## Ga2AlB2N5 in Imm2, +5.4% shear deformation between [010] and [001]
DFT-PBEsol results
remark: doubtful
harmonic average of the effective mass of holes over crystal directions: 0.821 mₑ